DFT results

LiYSe2 in R-3m was studied in DFT-r2SCAN, where its mass-specific isochoric heat capacity at 298 K equals 0.376 J/(g K). Within r2SCAN+U, Rb2NaVF6 in R-3m is found to have a mass-specific isochoric heat capacity at 298 K of 0.616 J/(g K). Within r2SCAN+U, TaMo2O8 in Cm is found to have a mass-specific isochoric heat capacity at 298 K of 0.406 J/(g K). Ba(OCN)I in Pnma was studied in DFT-r2SCAN, where its mass-specific isochoric heat capacity at 298 K equals 0.318 J/(g K). Within DFT-r2SCAN, BaWTeO5F2 in P2_1/c is found to have a mass-specific isochoric heat capacity at 298 K of 0.347 J/(g K). Within r2SCAN+U, Y3CrO6 in R-3 is found to have a mass-specific isochoric heat capacity at 298 K of 0.472 J/(g K). Within DFT-r2SCAN, TlHCO2 in Pnna is found to have a mass-specific isochoric heat capacity at 298 K of 0.313 J/(g K). BaSn2Te3 in P-3m1 was studied in r2SCAN+rVV10, where its mass-specific isochoric heat capacity at 298 K equals 0.195 J/(g K). Within DFT-r2SCAN, TlCu2O2 in Imma is found to have a mass-specific isochoric heat capacity at 298 K of 0.290 J/(g K). Within r2SCAN+rVV10, TeSe2 in P2_1 is found to have a mass-specific isochoric heat capacity at 298 K of 0.254 J/(g K). Within DFT-r2SCAN, AuIn3O6 in P-1 is found to have a mass-specific isochoric heat capacity at 298 K of 0.309 J/(g K). Within DFT-r2SCAN, Ba3Er4O9 in R32 is found to have a mass-specific isochoric heat capacity at 298 K of 0.279 J/(g K).